With RPBE, we obtain for hexagonal PtSn (remark: on (10−10)) a double-layer capacitance (RPBE) of 18.8 μF/cm² and a potential of zero charge (RPBE) of -0.46 V.
With RPBE, we obtain for As3Se4 (C2/m, monoclinic) (remark: on (11−2)) a double-layer capacitance (RPBE) of 12.1 μF/cm² and a potential of zero charge (RPBE) of -0.26 V.
With RPBE, we obtain for Ni3RhGe4 (P21/m, monoclinic) (remark: on (012)) a double-layer capacitance (RPBE) of 16.1 μF/cm² and a potential of zero charge (RPBE) of -0.21 V.
With RPBE, we obtain for Pd13Sn2 (P-1) (remark: on (−113)) a double-layer capacitance (RPBE) of 15.3 μF/cm² and a potential of zero charge (RPBE) of 0.13 V.
Calculations on Pt6Si5 (P21/m, monoclinic) with RPBE (remark: on (100)) yield a double-layer capacitance (RPBE) of 14.7 μF/cm² and a potential of zero charge (RPBE) of -0.18 V.
Calculations on NiZnGa4 (I4/mcm, tetragonal) with RPBE (remark: on (110)) yield a double-layer capacitance (RPBE) of 16.6 μF/cm² and a potential of zero charge (RPBE) of -0.59 V.
Calculations on L12 Cu3Ag (Pm-3m) with RPBE (remark: on (111)) yield a double-layer capacitance (RPBE) of 18.1 μF/cm² and a potential of zero charge (RPBE) of -0.29 V.
Calculations on CuNiSe2 (P-1, triclinic) with RPBE (remark: on (010)) yield a double-layer capacitance (RPBE) of 12.4 μF/cm² and a potential of zero charge (RPBE) of 0.59 V.
Calculations on Ni5B2 (C2/c, monoclinic) with RPBE (remark: on (11−1)) yield a double-layer capacitance (RPBE) of 17.6 μF/cm² and a potential of zero charge (RPBE) of -0.04 V.